Simulation summary

Compound, Symmetry, Case, Method, Remark, net magnetization [Bohr magnetons per atom], experiment
Hf2Ti2Mn3Ir, Pmmm, +0.8% biaxial strain in the (100) plane, GGA-PBEsol, -, 0.13, -
Ti2Re2S7Se, P3m1, at 2 GPa, r2SCAN+D3(BJ), -, 0.10, -
CsRb2MnO4, I-42m, under an applied pressure of 1.5 GPa, HSE, -, 0.25, -
Fe2CoPt2Ni3, Pmmm, uniaxial strain ∥ [100]: -2.25%, GGA-PBEsol, -, 1.28, -
Cu2Cr3SbSe8, R-3m, 120-degree spin ordering, HSE, -, 0.00, -
TiRhCoPb, F-43m, -, LDA, not the ground state, 0.36, -
Fe2O3, Ia-3, -, LDA, -, 0.97, Fe2O3 (γ): saturation moment per atom = 0.46 μB (0 K)
LiVC2O6, R-3, -, HSE, -, 0.20, -
Na3CrH6, C2/m, "under biaxial strain of -1.5% in the (001) plane, other dimensions fixed", LDA, -, 0.30, -
ZrFe5B2, Immm, FM spin arrangement, HSE, -, 1.49, -
Na2LiFeH6, P-3m1, -, PBEsol+SOC, -, 0.10, -
Pb2NiF6, P-3m1, lattice parameters set to Ba2NiF6 values, r²SCAN, -, 0.22, -
RbRh3O6, C2/m, on the lattice of RbCo3O6, LDA, -, 0.13, -
Fr2CuCl5, P4/mmm, under biaxial strain of +0.75% in the (001) plane, r²SCAN, "doubtful: the k-mesh, or the interpolation on it, may be too coarse", 0.16, -
MnAg3, Pm-3m, -, SCAN+rVV10, not the ground state, 1.11, -
AmP, R-3m, -, r²SCAN, not the ground state, 0.00, -